Crystal  Case  Method  Remark  Core-level Hf 4f7/2 binding energy (from the vacuum level of the adsorbate-free surface, calibrated to one measured line) [eV]
a-HfO₂ with F coverage of 6.7 nm⁻²  surface Hf atom (bonded to 3 O and 3 F; 2.7 Å below the adsorbate-free surface's top heavy atom) beside intact adsorbed H2O2, coverage 0.84 per nm²  PBEsol ΔSCF on r2SCAN+rVV10 geometries  its lab check passed, but had no case like this; one small patch, and a learned potential made the glass; the surface is metastable, as it has a lower form; its calibration, in a metal, may not carry over; a bond of the surface opens; less sure for a transition metal in a compound  22.38